First-principles data

AgPdCaBa (space group C2) by r2SCAN meta-GGA -> bulk modulus 35 GPa
GaHg2CsTe4 (001) surface (space group I222), 18.9 Å film by GGA-PBEsol -> electron affinity 4.02 eV
CuPt2 (space group P3m1), Ag substituting for Cu (next to 3 Cu and 9 Pt), 1 in 12 by r2SCAN meta-GGA -> substitution energy 0.34 eV
FeTi3 (space group Cmcm), neutral Ti vacancy (15-fold site), 24-atom cell, Fe-rich by r2SCAN+rVV10 (remark: doubtful: it includes the strain energy of another functional's geometry) -> defect formation energy 2.88 eV
Al2Co3Ti (space group Cmmm), neutral Ti-on-Al antisite defect (site 3 of 3), 36-atom cell by GGA-PBEsol -> mean outward shift of the defect site's first shell of neighbours -0.010 Å, largest shift of a host atom 0.048 Å
ZnSr2PAs (110) surface (space group Cmc21), 16.3 Å film by optB86b-vdW -> electron affinity 2.31 eV
La4Ag2O (space group I4/mmm), (100) surface, 12.4 Å film by WC -> work function 1.81 eV
Y2Mg (space group Cmcm) by DFT-LDA -> density of states within about 0.2 eV of the Fermi level 1.185 states/eV per atom
Sc2AlSi2 (space group P4/mbm), (100) surface, 16.4 Å film by r2SCAN meta-GGA -> work function 3.55 eV
Al3GaPt4Sr2 (space group P-4m2), neutral Pt-on-Al antisite defect (4-fold site), 30-atom cell, from the pure elements by HSE06 hybrid DFT (remark: doubtful: it includes the strain energy of another functional's geometry) -> defect formation energy 0.70 eV
Al6Ag4Ca (space group P-6m2), Cu substituting for Ag (9-fold site), 1 in 12 by r2SCAN meta-GGA -> substitution energy -0.71 eV
ZnCrTi2 (110) surface (space group P4/mmm), 8.7 Å film by r2SCAN meta-GGA -> density of states within about 0.2 eV of the Fermi level 1.270 states/eV per atom